{"compound": "splitting of surface-bound NiCl2 into surface-bound NiCl and Cl on the Al/Ni-terminated (110) face of NiAl already carrying 7.5 CH3 adsorbates per square nanometer", "system": "slab cell with a surface area of 0.94 nm²", "method": "harmonic transition-state theory on rev-vdW-DF2", "remark": "this method missed its lab check on clean surfaces' barriers; the layer rearranges into a lower form than its reference; an adsorbed state may be short-lived; the layer has a lower arrangement that the search missed; the saddle has no imaginary mode on a rigid slab; the layer rearranges into a higher form than its reference, and a lower one may exist; the barrier may be too low, as DFT didn't follow the whole path", "log₁₀(k_−1/s⁻¹), reverse step, per site with θ = 1 for each reacting adsorbate, T = 300 °C": -0.6}
{"compound": "reaction Pt(CH3)2(cod)* + O* → Pt(cyclo[CH2CH2CHCHCH2CHCHCH])(CH3)2* + OH* on Pt(111)", "system": "cod: 1,5-cyclooctadiene", "method": "harmonic transition-state theory on r2SCAN+rVV10//rev-vdW-DF2", "remark": "the same calculation in rev-vdW-DF2 missed its lab check on barriers; an adsorbate's ring lies on the surface, and has nearly left its metal", "log₁₀(k_−1/s⁻¹), reverse step, per site with θ = 1 for each reacting adsorbate, T = 300 °C": -0.2}
{"compound": "H2O2(ads) → OOH(ads) + H(ads) on Rh(111) at an O precoverage of 11.9 nm⁻²", "system": "slab cell with a surface area of 1.01 nm²", "method": "harmonic transition-state theory on optB88-vdW//rev-vdW-DF2", "remark": "the same calculation in rev-vdW-DF2 missed its lab check on clean surfaces' barriers; the layer rearranges into a higher form than its reference, and a lower one may exist; an adsorbed state may be short-lived", "log₁₀(k_−1/s⁻¹), reverse step, per site with θ = 1 for each reacting adsorbate, T = 300 °C": 12.6}
{"compound": "WO2Cl2* → WO2Cl* + Cl* on O-precovered, Si-terminated tetragonal WSi2(112) (12.9 O/nm²)", "system": "slab cell with a surface area of 1.24 nm²", "method": "harmonic transition-state theory on rev-vdW-DF2", "remark": "this method missed its lab check on clean surfaces' barriers; the surface itself rearranges; the layer rearranges into a higher form than its reference, and a lower one may exist; may include a further rebuilding of the surface", "log₁₀(k_−1/s⁻¹), reverse step, per site with θ = 1 for each reacting adsorbate, T = 300 °C": -5.8}
{"compound": "bond-breaking step that turns adsorbed CH3CH(CH3)C(CH3)CH3 into adsorbed CH3C(CH3)C(CH3)CH3 plus hydrogen adatom on Al/Ru-terminated RuAl(110)", "method": "harmonic transition-state theory on rev-vdW-DF2", "remark": "this method missed its lab check on barriers", "log₁₀(k_−1/s⁻¹), reverse step, per site with θ = 1 for each reacting adsorbate, T = 300 °C": 6.8}
{"compound": "the reaction Ir(EtCp)(cod)* + O* → Ir(cyclo[CCH2CH2CHCHCH2CH2CH])(EtCp)* + OH* on Ir(111)", "system": "cod: 1,5-cyclooctadiene", "method": "harmonic transition-state theory on rev-vdW-DF2", "remark": "this method missed its lab check on barriers; an adsorbate's ring lies on the surface, and has nearly left its metal; a lower path, on which other bonds change too, may exist", "log₁₀(k_−1/s⁻¹), reverse step, per site with θ = 1 for each reacting adsorbate, T = 300 °C": -13.9}
{"compound": "H loss from adsorbed SiH3CH3 to give SiH2CH3* and H* on Co/Si-terminated CoSi(100) with 20.5 atoms/nm² of predeposited Co", "system": "slab cell with a surface area of 1.17 nm²", "method": "harmonic transition-state theory on optB88-vdW//rev-vdW-DF2", "remark": "the same calculation in rev-vdW-DF2 missed its lab check on clean surfaces' barriers; an adsorbed state may be short-lived; only an estimate, as no saddle converged; may be too fast, as any rise to the separated fragments isn't counted", "log₁₀(k_−1/s⁻¹), reverse step, per site with θ = 1 for each reacting adsorbate, T = 300 °C": 7.1}
{"compound": "surface step SiH3OC(CH3)(CHC(CH3)(O))* → acac* + SiH3* on the Ni/Si-terminated NiSi(010) surface (axes b < a < c)", "system": "acac: acetylacetonate", "method": "harmonic transition-state theory on optB88-vdW//rev-vdW-DF2", "remark": "the same calculation in rev-vdW-DF2 missed its lab check on barriers; a pose with a barely broken bond is lower", "log₁₀(k_−1/s⁻¹), reverse step, per site with θ = 1 for each reacting adsorbate, T = 300 °C": 3.2}
{"compound": "reaction Ru(C2H5)Cp(CO)2* + O* → Ru(cyclo[CCHCHCHCH])(C2H5)(CO)2* + OH* on Ru(10-15)", "method": "harmonic transition-state theory on rev-vdW-DF2", "remark": "this method missed its lab check on barriers; an adsorbate's ring lies on the surface, and has nearly left its metal", "log₁₀(k_−1/s⁻¹), reverse step, per site with θ = 1 for each reacting adsorbate, T = 300 °C": -10.2}
{"compound": "BH3* decomposition to BH2* and H* on the (110) face of molybdenum carrying 2.3 acetylacetonate groups per square nanometer", "system": "1.75 nm² cell, acac: acetylacetonate", "method": "harmonic transition-state theory on rev-vdW-DF2", "remark": "this method missed its lab check on clean surfaces' barriers; the layer rearranges into a higher form than its reference, and a lower one may exist; the layer has a lower arrangement that the search missed; the barrier may be too high, as the path starts above the reactants' lowest state", "log₁₀(k_−1/s⁻¹), reverse step, per site with θ = 1 for each reacting adsorbate, T = 300 °C": 8.6}
{"compound": "elementary step Si2H6* → SiH3SiH2* + H* on the Si termination of Mo3Si(110) at 17.7 nm⁻² F precoverage", "system": "slab cell with a surface area of 1.35 nm²", "method": "harmonic transition-state theory on r2SCAN+rVV10//rev-vdW-DF2", "remark": "the same calculation in rev-vdW-DF2 missed its lab check on clean surfaces' barriers; the surface itself rearranges; the layer rearranges into a higher form than its reference, and a lower one may exist; an adsorbed state may be short-lived", "log₁₀(k_−1/s⁻¹), reverse step, per site with θ = 1 for each reacting adsorbate, T = 300 °C": 5.1}
{"compound": "reaction Al(CH3CH(CH2)CH3)2(hfac)* → Al(CH3CH(CH2)CH3)(hfac)* + CH3CH(CH2)CH3* on Al/Cu-terminated θ-CuAl2(101)", "system": "hfac: hexafluoroacetylacetonate", "method": "harmonic transition-state theory on optB88-vdW//rev-vdW-DF2", "remark": "the same calculation in rev-vdW-DF2 missed its lab check on barriers; the barrier may be far too high, as the top wasn't joined to the reactant; no saddle, as the path falls straight to the products; further bonds break past the saddle", "log₁₀(k_−1/s⁻¹), reverse step, per site with θ = 1 for each reacting adsorbate, T = 300 °C": 4.5, "log10 of the fraction of gas-phase collisions with the surface that lead to reaction at 300 °C": 0.0}